Computed values

| Compound | Space group | System | Functional | Result | experiment |
|---|---|---|---|---|---|
| zinc orthosilicate-II | - | Ga replacing Si, 1 in 4 | PBE | substitution energy 5.2 eV | - |
| B1 yttrium(III) nitride | - | - | PBE | polycrystalline longitudinal elastic wave velocity vl 7.445 km s⁻¹; speed of sound (shear waves, polycrystal) 4.572 km s⁻¹; ΘD (elastic) 612.5 K | - |
| L11 PtCu(11-20) | #166 | 6.8 Å film | PBE | workfunction 4.7 eV | - |
| B2 RuAl | Pm-3m | - | AM05 | D(E) averaged from about 0.4 eV below to about 0.4 eV above EF 0.718 states/eV per atom | - |
| Ti8C5 | #166 | neutral Ti-site vacancy (4-fold site), 26-atom cell, Ti-rich | r2SCAN | formation energy 6.2 eV | - |
| Sn3ZnO4 | #25 | - | PBE+D3(BJ) | cell parameter a 3.820 angstrom; b 7.768 angstrom; lattice constant c 4.686 angstrom; crystallographic density Dx 5.798 g/cm^3; average distance from each atom to its closest neighbor 2.124 angstrom; average spacing between adjacent layers 4.686 angstrom | - |
| RhIrO4 | #65 | - | PBE | cell parameter a 6.388 angstrom; b 6.445 angstrom; lattice constant c 3.152 angstrom | - |
| In2AlP3 | #156 | S replacing P (next to 1 Al and 3 In), 1 in 12 | PBE | cell parameter a 4.113 angstrom; lattice constant c 10.10 angstrom; average of the 4 shortest interatomic distances from the doping site 2.586 angstrom; relative change in mean atomic volume 0.631 % | - |
| TaWMo2S5Se3 | #6 | - | GFN1-xTB (tight binding) | D(E) averaged from about 0.4 eV below to about 0.4 eV above EF 0.296 states/eV per atom; Hill shear modulus 28.80 GPa; VRH Young's modulus 73.40 GPa; highest zone-center phonon frequency of the computed cell 411.5 cm-1; Poisson's ratio (Voigt–Reuss–Hill average) 0.274 | - |
| fluorite-type strontium dichloride | - | Se replacing Cl, 25% Se | PBEsol | calculated largest eigenvalue gap in the neighborhood of the Fermi level 3.259 eV; calculated energy separation between the highest filled and lowest empty states 0.000 eV | undoped SrCl2 (Fm-3m): band gap = 7.5 eV |
| H2InCrO4 | #6 | neutral H self-interstitial, 32-atom cell | LAK | net spin magnetic moment per cell 13 μ_B; largest local magnetic moment (spin contribution) 3.250 μ_B | - |
| ThNi | #62 | - | r2SCAN | calculated band gap Eg 0.0 eV | - |
| ordered Si0.75Ge0.25(010) | #44 | 12.9 Å film, hydrogen-capped | HSE06@PBE | ionization potential (IP) 4.8 eV | - |
| L11 NiCu(11-20) | - | 3.7 Å film | PET-OMat-S (machine-learned potential) | surface energy 2.1 J/m² | - |
| SnGeSi2O8 | #5 | - | RPBE | directionally averaged hole effective mass (harmonic mean) 3.211 m0 | - |
| CoAg2Al3 | #156 | Cd replacing Al (site 3 of 3), 1 in 12 | PBE | substitution energy 1.1 eV | - |